Simulation summary

Ce_Ca in Al2CaSiO6 (Cc, monoclinic) (in the growth that favours it most) was studied in r2SCAN with HSE06 band edges (remark: further charges may be stable), where its formation energy (EF = Eg/2) equals -0.34 eV.
Mg on Y's site in Y3ScO6 (Cmc21) (site 8b at 0.2 0.39 0.05, in the growth that favours it most) was studied in r2SCAN with HSE06 band edges, where its formation energy (EF = Eg/2) equals 0.44 eV.
Within r2SCAN+rVV10, the (10-1) surface of HfS3 (P21/m) (ending in S over 2 S, from the bulk band edges) is found to have a conduction band minimum below the vacuum level of 4.55 eV.
Within DFT (r2SCAN), the (1 0 0) surface of vanadium chromium germanide (V2CrGe) (P4_2/mmc, tetragonal) (top layer a half-occupied layer of V, then V2Ge and, on the other side, top layer a half-occupied layer of V, then Cr2Ge) is found to have a mean specific surface energy of 2.30 J/m^2 and a half the trace of the mean surface stress tensor (tensile positive) of 1.0 N/m.
Within r2SCAN+rVV10 with HSE06 band edges, Co_Cu in CdCu2GeTe3S (Cm, monoclinic) (remark: further charges may be stable) is found to have a ZPL energy for electron capture by the +1 charge state of 0.38 eV, a Franck–Condon shift for electron capture at charge +1 of 0.14 eV, an avg. phonon energy (e⁻ capture at q = +1) of 16 meV, a lower bound on the Huang–Rhys factor S for electron capture in charge state +1 of 9.0, a classical energy barrier to non-radiative electron capture by the defect in charge state +1 of 0.10 eV and an emission peak energy for radiative electron capture in charge state +1 of 0.24 eV.
Within r2SCAN+rVV10 with HSE06 band edges, H_i in Zn3Te2Se (Cc, monoclinic) is found to have an E(1+/1-) - E_VBM of 1.04 eV and an E_CBM - E(1+/1-) of 1.18 eV.
H_i in Y2TeSe2 (Immm, orthorhombic) was studied in hybrid DFT (HSE06), where its E(1+/1-) - E_VBM equals 1.45 eV and its E_CBM - E(1+/1-) equals 0.69 eV.
Within r2SCAN+rVV10 with HSE06 band edges, v_H in C14H11LiO4 (P-1, triclinic) (site 2i at 0.03 0.44 0.92, in equilibrium with the phases into which the crystal would decompose) is found to have a formation energy (EF = Eg/2) of 2.36 eV.
Within DFT (r2SCAN), the (0 1 0) surface of calcium ruthenium oxide (Ca2RuO4) (P2_1/c, monoclinic) (top layer O, then O and Ca2Ru) is found to have a Δz of surface O (positive away from the slab center) of -0.07 Å.
Within r2SCAN+rVV10, Ba4AgAu (C2/c) is found to have a ΔHf of -0.29 eV/atom.
tetragonal spinel TiMn2O4 was studied in r2SCAN+U, where its NN Ti–O separation equals 1.91 Å and its NN Mn–O separation equals 2.06 Å.
Within DFT (r2SCAN), the (1 0 0) surface of β-Al2Ca3N4 (top layer a half-occupied layer of Ca, then CaN, from the bulk band edges) is found to have an ionisation energy of 2.15 eV.
N on Ge's site in GeSi3 (P-4m2) was studied in DD-RSH-CAM, where its ZPL energy for electron capture by the +1 charge state equals 0.63 eV, its Franck–Condon shift for electron capture at charge +1 equals 0.42 eV, its avg. phonon energy (e⁻ capture at q = +1) equals 13 meV, its lower bound on the Huang–Rhys factor S for electron capture in charge state +1 equals 33.1 and its classical energy barrier to non-radiative electron capture by the defect in charge state +1 equals 0.03 eV.
Within r2SCAN+rVV10, NaCu2HfCl8 (P-1) is found to have a volume per atom of 24.1 Å3/atom.
Within hybrid DFT (HSE06), the (0 0 1) surface of YSbF8 (P2_1/m, monoclinic) (top layer a half-occupied layer of F, then a half-occupied layer of F and Sb, from the bulk band edges) is found to have an ionisation energy of 11.24 eV.
A Li_Ga-Zn_Ga pair in monoclinic Ga2O3 was studied in hybrid DFT (HSE06) (remark: the host may rearrange around Li_Ga–Zn_Ga(+1)), where its E_bind (Li_Ga• + Zn_Ga× ⇌ (Li_Ga–Zn_Ga)•, positive if bound) equals 1.07 eV.
Within hybrid DFT (HSE06), the (001) surface of PbCrO(BO3) (Pnma) (ending in Pb over B, 2 O and O, from the bulk band edges) is found to have a conduction band minimum below the vacuum level of 1.14 eV.
Within DFT (r2SCAN), the (0001) surface of calcium gold aluminum germanide (CaAuAl4Ge2) (R-3m, rhombohedral) (top layer a half-occupied layer of Ca, then Ge) is found to have an electron work function of 2.19 eV.
The (0001) surface of zirconium carbide (Zr5C4) (R-3m, rhombohedral) (top layer Zr, then C) was studied in DFT (r2SCAN), where its direction-averaged surface stress (tensile positive) equals 0.9 N/m.
The (130) surface of Sc7AsS5 (Cmcm) (ending in ScAs (out of Sc3As) over 2 Sc (out of Sc3As) and 2 S) was studied in DFT (r2SCAN), where its electron work function equals 2.93 eV.
The (1 0 -1) surface of magnesium vanadium oxide (Mg3VO4) (P2/c, monoclinic) (top layer Mg3VO4, then Mg3VO4) was studied in r2SCAN+U, where its γ_surf equals 1.19 J/m^2.
O_i in cesium silver oxide (CsAgO) (I4/mmm, tetragonal) was studied in hybrid DFT (HSE06) (remark: further charges may be stable), where its E(0/1-) - E_VBM equals 1.42 eV, its E_CBM - E(0/1-) equals 1.33 eV, its E(1-/2-) - E_VBM equals 2.65 eV and its E_CBM - E(1-/2-) equals 0.10 eV.
Zr_Hf in hafnium sulfide (HfS2) (R-3m, rhombohedral) (in the growth that favours it most) was studied in r2SCAN+rVV10 with HSE06 band edges, where its formation energy (EF = Eg/2) equals 0.07 eV.
A Ta_W-H_i pair in 2H-WSe2 was studied in hybrid DFT (HSE06) (remark: shallow levels aren't counted), where its charge state stable across the entire band gap equals 0 e.
Within r2SCAN with HSE06 band edges, v_B in Cd2B2O5 (P-1, triclinic) (site 2i at 0.32 0.87 0.18, in the growth that favours it most) is found to have a formation energy (EF = Eg/2) of 3.40 eV.
Within r2SCAN+rVV10 with HSE06 band edges, P_S in potassium dysprosium sulfide (KDyS2) (R-3m, rhombohedral) (in the growth that favours it most) is found to have a formation energy (EF = Eg/2) of 1.31 eV.
Within r2SCAN+rVV10, BaIrGe (P4/nmm) is found to have a layer thickness d (between outermost atomic centres) of 5.53 Å, a lattice strain on going from bulk to free-standing monolayer of 0.0 %, a bulk layer spacing d of 9.62 Å and a nearest atom-pair distance across the interlayer gap of 4.97 Å.
Within DFT (r2SCAN), the (101) surface of SrNi2P2 (I4/mmm) (ending in P over Ni) is found to have a direction-averaged surface stress (tensile positive) of 1.3 N/m.
Within r2SCAN with HSE06 band edges, O vacancy in Ca2Hf7O16 (R-3) (site 6c at 0 0 0.43, in the growth that favours it most) (remark: further charges may be stable) is found to have a formation energy (EF = Eg/2) of -1.62 eV.
Within DD-RSH-CAM, v_Li in wurtz-stannite SnCdLi2S4 (remark: further charges may be stable) is found to have an E(3+/1+) - E_VBM of 0.93 eV, an E_CBM - E(3+/1+) of 2.97 eV, an E(1+/0) - E_VBM of 1.07 eV, an E_CBM - E(1+/0) of 2.83 eV, an E(0/1-) - E_VBM of 1.12 eV and an E_CBM - E(0/1-) of 2.78 eV.
The (10-11) surface of rubidium yttrium telluride (RbYTe2) (P6_3/mmc, hexagonal) (top layer a half-occupied layer of Y, then Rb) was studied in r2SCAN+rVV10, where its direction-averaged surface stress (tensile positive) equals -0.1 N/m.
O_i in hafnium oxide (HfO2) (Pca2_1, orthorhombic) was studied in DFT (r2SCAN), where its metastable E(1+/0) - E_VBM equals 0.15 eV, its metastable E(0/1-) - E_VBM equals 1.88 eV and its metastable E(1-/2-) - E_VBM equals 1.16 eV.